Computed values

DFT (r2SCAN) run on cubic silicon carbide (SiC) (F-43m), interstitial C at the Si core of the 90° Shockley partial, Burgers vector 1/6⟨112⟩, line along ⟨110⟩, glide plane (111), core structure: glide set, with the double-period reconstruction, one defect per 12.3 Å of line (remark: this method missed its lab check in Si) finished: segregation energy to the dislocation with EF at VBM + 0.52 eV, sign chosen so that positive means attraction = 3.72 eV, segregation energy to the dislocation with EF at VBM + 1.72 eV, sign chosen so that positive means attraction = 4.28 eV